[r2SCAN] Si dangling bond (backed by two Ge and one O) with added OH near the interface of HfO2/SiO2 on Si0.75Ge0.25(001) strained to Si, 0.4 Å deep in Si0.75Ge0.25 from interface 4, the bottom (001) face of Si0.75Ge0.25 in contact with SiO2 (remark: one site in one model; this method missed its lab check): O-H bond length, charge state 0 = 0.967 angstrom, O-H stretch harmonic vibrational frequency in the 0 charge state = 3692 cm-1, anharmonic O-H stretch wavenumber, charge state 0 = 3483 cm-1, harmonic O–D stretching frequency, charge state 0 = 2688 cm-1, anharmonic O-D stretching frequency, charge state 0 = 2577 cm-1